According to HSE06 hybrid DFT, a-La2O3/a-HfO2 interface with a nearby oxygen vacancy (at a depth of 1.3 Å in amorphous HfO2 from interface 1, with 3 Hf and 1 La nearest neighbors) (remark: one site in one model; shallow levels aren't counted; the defect moves or rebonds away from this site; a lower structure may be missing) has a most stable defect charge state with the Fermi energy at the amorphous La2O3 valence-band edge of 2 e and a q(EF = E_CBM), a-La2O3 of -2 e.